{"formula": "LaSnSbO6", "sg": "P312, #149", "xc": "HSE06+BSE", "remark": "doubtful", "Eb (lowest direct exciton) [eV]": 0.659, "optical gap (lowest bright exciton) [eV]": 4.545, "n at 589 nm including e–h interaction": 1.940}
{"formula": "KY2F7", "sg": "Cmmm", "xc": "HSE06+BSE", "Eb (lowest direct exciton) [eV]": 1.421, "optical gap (lowest bright exciton) [eV]": 7.237, "n at 589 nm including e–h interaction": 1.528}
{"formula": "double perovskite strontium aluminum niobate", "case": "+0.8% axial strain in the [110] direction", "xc": "HSE06+BSE", "Eb (lowest direct exciton) [eV]": 0.722, "n at 589 nm including e–h interaction": 2.196}
{"formula": "rhombohedral lithium niobate", "sg": "R3c, #161", "case": "-1% (0001) biaxial strain", "xc": "HSE06+BSE", "Eb (lowest direct exciton) [eV]": 0.691, "optical gap (lowest bright exciton) [eV]": 4.599, "n at 589 nm including e–h interaction": 2.367, "observed": "unstrained LiNbO3 (R3c): refractive index 2.15 (at 1300 nm)"}
{"formula": "krypton dichloride", "sg": "P4_2/mnm, #136", "xc": "G0W0+BSE", "Eb (lowest direct exciton) [eV]": 4.549, "n at 589 nm including e–h interaction": 1.455}
{"formula": "alpha-hexacelsian (barium aluminosilicate)", "xc": "HSE06+BSE", "Eb (lowest direct exciton) [eV]": 1.044, "optical gap (lowest bright exciton) [eV]": 5.834, "n at 589 nm including e–h interaction": 1.665, "observed": "BaAl2Si2O8 (celsian, C2/c): refractive index 1.59 (at 589 nm, single listed value)"}
{"formula": "BaMg2O3", "sg": "Immm", "case": "at 2 GPa", "xc": "HSE06+BSE", "Eb (lowest direct exciton) [eV]": 0.532, "n at 589 nm including e–h interaction": 2.014}
{"formula": "Föppl-structure lithium peroxide", "xc": "HSE06+BSE", "Eb (lowest direct exciton) [eV]": 2.542, "optical gap (lowest bright exciton) [eV]": 3.565}
{"formula": "AgK2Rb2F5", "sg": "C2/m", "xc": "HSE06+BSE", "Eb (lowest direct exciton) [eV]": 2.449}
{"formula": "Mg4ZnO5", "sg": "Immm, #71", "case": "-3% (010) biaxial strain", "xc": "HSE06+BSE", "Eb (lowest direct exciton) [eV]": 0.540, "n at 589 nm including e–h interaction": 1.848}
{"formula": "Cs2TlCl3", "sg": "Immm", "case": "-1.5% biaxial strain in the (001) plane", "xc": "HSE06+BSE", "Eb (lowest direct exciton) [eV]": 1.232, "optical gap (lowest bright exciton) [eV]": 3.850, "n at 589 nm including e–h interaction": 1.938}
{"formula": "CsLaS2", "sg": "R3m, #160", "xc": "HSE06+BSE", "remark": "doubtful", "Eb (lowest direct exciton) [eV]": 0.498, "optical gap (lowest bright exciton) [eV]": 3.123, "n at 589 nm including e–h interaction": 2.399}
{"formula": "Mg6HfO8", "sg": "Fm-3m", "case": "on the lattice of Mg6GeO8", "xc": "HSE06+BSE", "Eb (lowest direct exciton) [eV]": 1.138, "optical gap (lowest bright exciton) [eV]": 5.799, "n at 589 nm including e–h interaction": 1.851}
{"formula": "Hf2GeSiO8", "sg": "Cmm2", "xc": "HSE06+BSE", "Eb (lowest direct exciton) [eV]": 0.571, "n at 589 nm including e–h interaction": 2.042}
{"formula": "lithium stannate", "sg": "Cmmm, #65", "case": "+1.2% axial strain in the [100] direction", "xc": "HSE06+BSE", "Eb (lowest direct exciton) [eV]": 0.511, "optical gap (lowest bright exciton) [eV]": 3.912, "n at 589 nm including e–h interaction": 1.905}
{"formula": "sodium zirconate", "sg": "C2/c, #15", "case": "fixed Na2TiO3 cell", "xc": "HSE06+BSE", "Eb (lowest direct exciton) [eV]": 1.251, "optical gap (lowest bright exciton) [eV]": 4.346, "n at 589 nm including e–h interaction": 1.834, "observed": "unstrained Na2ZrO3 (C2/c): refractive index 1.72 (at 589 nm, least principal value)"}